First-principles data

Q: What does r2SCAN+rVV10 give for the band of the Si-O stretch of O bonded to Hf and Si (mixed with the antisymmetric Hf-O stretch of O bonded to Hf and Si; the lower in wavenumber of 2 such; one mode per cell) at the reacting site after the step (O)2HfCl2* + H2O → (O)2HfCl(OH)* + HCl (earlier: HfCl4 binds at O-H and loses Cl as HCl, then the grafted group loses Cl as HCl to another O-H) on SiO2 (amorphous, surface OH: 4.1 nm⁻²) (A_cell = 1.5 nm²) (remark: one small patch, and a learned potential made the glass; the product may have lower forms)?
A: The mean length of the stretching bonds is 1.598 Å, the Cartesian force constant between the bond's two atoms (along the bond) is 28.1 eV/Å² and the share of the named motion in the band is 53 %.